Calculated properties

Mn2AsPO8 (space group Amm2) / PBE (remark: doubtful: the cell and its end members may not have kept one structure) / excess enthalpy over a mechanical mixture of Cmcm MnPO4 and Cmcm MnAsO4: 7.600 meV per atom